{"compound": "PtAg3", "space_group": "P-6m2", "method": "DFT (r2SCAN)", "ε2^inter(3 eV)": 7.1, "ε2^inter(5 eV)": 4.4}
{"compound": "YTbK₂Te₄", "space_group": "P2/m", "method": "r²SCAN+rVV10", "remark": "4f levels left out", "ΔE_hull [meV/atom]": 0.0, "mass density [g/cm³]": 4.96, "ΔEf with SOC [eV per atom]": -1.651}
{"compound": "C₃H₄N₂OS", "space_group": "P2₁/c", "method": "r²SCAN+rVV10 shifted to the HSE06 gap", "index of refraction at 589 nm along a principal axis tilted 21° from a": 1.62, "real part of the refractive index for E ∥ b at 589 nm": 1.87, "RI at 589 nm (34° from the c axis)": 2.08}
{"compound": "Fe₂NbHf", "space_group": "P4/mmm", "method": "DFT (r2SCAN)", "zz component of the Hf electric-field-gradient tensor in its principal axis system [×10²¹ V/m²]": -6.36, "ηQ(Hf)": 0.77, "magnitude of the Hf quadrupole coupling constant [MHz]": 518, "highest nuclear quadrupole resonance frequency of hafnium [MHz]": 104, "zz component of the Nb electric-field-gradient tensor in its principal axis system [×10²¹ V/m²]": -2.00, "ηQ(Nb)": 0.57}